Calculated properties

Crystal & Space group & System & Theory & Result \\
\hline
SrMg$_5$N$_2$Sb$_2$ & I4/mmm & - & HSE06 & m$_e$* 0.13 m_e \\
Hf$_2$ZrRh & P4/mmm & +0.8% uniaxial strain along [110] & r2SCAN & theoretical energy band gap 0.00 eV \\